{"formula": "Ba2TiO4", "sg": "P21/c", "case": "O 1s core level", "xc": "HSE06", "core-level-to-VBM binding energy difference [eV]": 526.02}
{"formula": "BaSi4O9", "sg": "P-6c2", "case": "Si 2p core level, reference: silicon, in space group 227", "xc": "r²SCAN", "core-level-to-VBM binding energy difference [eV]": 100.42, "ΔBE [eV]": 1.63, "initial-state contribution to the binding energy shift [eV]": -0.75, "BE shift due to core-hole screening [eV]": 2.38}
{"formula": "RuIn3", "sg": "No. 136", "case": "Ru 3d5/2 level", "xc": "HSE06", "core-level-to-VBM binding energy difference [eV]": 277.40}
{"formula": "rhombohedral tungsten disulfide", "case": "W 4f level, reference: tungsten, in space group 229", "xc": "r²SCAN", "core-level-to-VBM binding energy difference [eV]": 32.25, "ΔBE [eV]": 0.85, "initial-state contribution to the binding energy shift [eV]": 0.63, "BE shift due to core-hole screening [eV]": 0.22}